Task: estimate the r²SCAN+DMFT at 600 K with no U on the anions and a fixed double counting, paramagnetic, from the conductivity under 0.5 eV result for Dy2Fe2Te in P63/mmc (double counting: fixed, bands: r2scan, kelvin: 600, wavelength: 5000).
Answer: plasma energy of the conductivity under 0.5 eV by DMFT 2.96 eV

Task: estimate the DFT (r2SCAN) result for the (310) face of Mn3RhPd2 in C2/m.
Answer: work function 4.50 eV

Q: What does r²SCAN+rVV10 give for the (10-10) face of BaPt3Zn2 in P6/mmm?
A: The surface energy is 1.51 J/m2.

Q: What does DFT (r2SCAN) give for the (010) face of Cs2RbHf3Ge3SbO16 in Pc (remark: perhaps lowered by a distortion)?
A: The surface energy is 1.11 J/m2.

Task: estimate the an optimally tuned hybrid with spin-orbit coupling result for Sb(BO3)(TeO3) in P31c.
Answer: calculated band gap 5.21 eV

Q: What does DFT (PBEsol) give for V2Mo3H in I-4m2?
A: The shear modulus is 100 GPa and the Young's modulus is 264 GPa.

Q: What does DFT (r2SCAN) give for Pa2BeB10 in Cmmm?
A: The volume is 9.5 Å³/atom.

Task: estimate the HSE06+D3 result for CuZnAuSiTe4 in I-4.
Answer: calculated least direct gap 0.92 eV and energy above competing phases 38 meV/atom

Q: What does DFT (r2SCAN) give for CaZr2O5 in P21/c?
A: The calculated Kane energy of the transition across the least direct gap is 0.02 eV.

Q: What does r²SCAN+D4 give for the (0001) face of Sc2HfC2 in P-3m1?
A: The surface energy is 1.17 J/m2.

Q: What does DFT (r2SCAN) give for Ca2MoRe2O12 in C2/c?
A: The net magnetic moment is 0.00 μB/atom.

Q: What does PBEsol, with HSE06's band energies give for HgBeTe2 in I-42d (carriers: holes)?
A: The acoustic phonons' share of the holes' resistance, to the nearest 5% is 10 % and the holes' density-of-states mass on HSE06's bands is 0.54 mₑ.